Calculated properties

GeAs2Te4 in R-3m, nanosheet, 2 layers thick
functional: r²SCAN+rVV10
electron effective mass: 0.05 m₀

Ag3AuIn4O8 in R-3m
functional: mBJ
electron effective mass: 0.51 m₀

Rb4Au2O in C2/m
functional: mBEEF
electron effective mass: 0.72 m₀

potassium hafnium fluoride in P-62m
functional: LDA
electron effective mass: 0.66 m₀

SrB2PbS6 in P-1
functional: PBEsol
remark: doubtful
electron effective mass: 0.46 m₀

CdSnSCl2 in Cmcm, nanosheet, 1 monolayer
functional: r2SCAN
electron effective mass: 0.61 m₀

Y2CS in P63/mmc
functional: r2SCAN
electron effective mass: 0.25 m₀

Li3AgCu2P2S8 in C2
functional: PBEsol
remark: doubtful
electron effective mass: 1.19 m₀

CsRbNb2N4 in F-43m
functional: HSEsol
electron effective mass: 0.35 m₀

GeSb2Se4 in R3m
functional: LAK
electron effective mass: 0.78 m₀

Bi3Sb3S4Te5 in P1
functional: SCAN
electron effective mass: 0.20 m₀

AlPSe3 in R3, sheet, 2 layers
functional: LDA
electron effective mass: 0.20 m₀